compound	symmetry	case	method	remark	¹⁷O quadrupole coupling constant [MHz]	net spin within the atom's Voronoi cell [electrons]
monoclinic HfO2	P2_1/c	carbon in an interstitial position (C(i)), charge -1, spin 1/2, about C1 symmetry, nucleus: O with 1 C at 1.43 Å and 3 Hf at 2.10 to 2.28 Å, 1.43 Å from the atom with the most spin	r2SCAN on HSE06 geometries	this charge is never the stable one	-5.06	0.137